Computed values

Formula, Symmetry, Method, Remark, Bulk over shear modulus, Longitudinal sound speed [km/s], Transverse sound speed [km/s], Mean sound speed [km/s], Debye temperature [K], Minimum lattice thermal conductivity [W/(m K)]
WPd2Au, "P4/mmm, No. 123", DFT (r2SCAN), "metallic, and in good metals electrons carry most of the heat", 2.88, 4.34, 2.11, 2.38, 283, 0.76